Simulation summary

Q: What does r2SCAN meta-GGA give for Na2PdS2 (Cmc21)?
A: The ΔH$_{f}$ is -1.00 eV per atom.

Task: estimate the r²SCAN+rVV10 result for orthorhombic Sc$_{3}$SbTe$_{2}$ (Immm).
Answer: ΔH$_{f}$ -1.27 eV per atom

Task: estimate the r²SCAN+rVV10 result for monoclinic Bi$_{2}$InS$_{4}$F (C2/m).
Answer: ΔH$_{f}$ -0.86 eV per atom

Q: What does r²SCAN+rVV10 give for monoclinic BiAuO$_{2}$ (P2$_{1}$/m)?
A: The ΔH$_{f}$ is -0.84 eV per atom.

Task: estimate the r2SCAN meta-GGA result for LiBeAs (P4/nmm).
Answer: ΔH$_{f}$ -0.58 eV per atom

Q: What does r2SCAN meta-GGA give for cubic Ag$_{3}$AuS$_{2}$ (I4$_{1}$32)?
A: The ΔH$_{f}$ is -0.13 eV per atom.

Q: What does r2SCAN meta-GGA give for triclinic Bi$_{6}$RuO$_{12}$ (P$\bar{1}$)?
A: The ΔH$_{f}$ is -1.21 eV per atom.

Task: estimate the r²SCAN+rVV10 result for olivine-type Ca$_{2}$GeS$_{4}$.
Answer: ΔH$_{f}$ -1.61 eV per atom

Task: estimate the r2SCAN meta-GGA result for orthorhombic Li$_{3}$RhH$_{4}$ (Cmcm).
Answer: ΔH$_{f}$ -0.47 eV per atom

Q: What does r2SCAN meta-GGA give for rhombohedral Sr$_{7}$Sn(BO$_{3}$)$_{6}$ (R$\bar{3}$)?
A: The ΔH$_{f}$ is -2.95 eV per atom.

Q: What does r²SCAN+rVV10 give for tetragonal CuCd$_{2}$GaTe$_{4}$ (I$\bar{4}$2m)?
A: The ΔH$_{f}$ is -0.39 eV per atom.

Task: estimate the r2SCAN meta-GGA result for rhombohedral KZn4Sb3O12 (R3, No. 146).
Answer: ΔH$_{f}$ -1.68 eV per atom

Task: estimate the r²SCAN+U result for ScCr(BO3)2 (R-3).
Answer: ΔH$_{f}$ -2.95 eV per atom

Q: What does r2SCAN meta-GGA give for monoclinic Sr$_{2}$ScNbO$_{6}$ (C2/m)?
A: The ΔH$_{f}$ is -3.42 eV per atom.

Q: What does r2SCAN meta-GGA give for hexagonal YbGa$_{2}$ (P6$_{3}$/mmc)?
A: The ΔH$_{f}$ is -0.67 eV per atom.

Task: estimate the r²SCAN+rVV10 result for Y6C2N (C2/m).
Answer: ΔH$_{f}$ -0.72 eV per atom

Q: What does r2SCAN meta-GGA give for monoclinic Na$_{2}$MgGeO$_{4}$ (Pc)?
A: The ΔH$_{f}$ is -2.21 eV per atom.

Q: What does r2SCAN meta-GGA give for monoclinic TlBiP$_{2}$S$_{6}$ (P2$_{1}$)?
A: The ΔH$_{f}$ is -0.43 eV per atom.

Q: What does r2SCAN meta-GGA give for trigonal SrSiTeO$_{6}$ (P312)?
A: The ΔH$_{f}$ is -2.31 eV per atom.

Task: estimate the r2SCAN meta-GGA result for tetragonal MgGa$_{2}$SnN$_{4}$ (I$\bar{4}$2m).
Answer: ΔH$_{f}$ -0.53 eV per atom

Task: estimate the r2SCAN meta-GGA result for hexagonal La3MnInS7 (P6_3, No. 173).
Answer: ΔH$_{f}$ -1.93 eV per atom

Task: estimate the r2SCAN meta-GGA result for tetragonal LuCu$_{2}$O$_{4}$ (I4$_{1}$/a).
Answer: ΔH$_{f}$ -1.89 eV per atom

Q: What does r2SCAN meta-GGA give for MgHgZn2S4 (I-42m)?
A: The ΔH$_{f}$ is -0.94 eV per atom.

Task: estimate the r²SCAN+rVV10 result for Cs2Rb3KI6 (C2/m).
Answer: ΔH$_{f}$ -1.72 eV per atom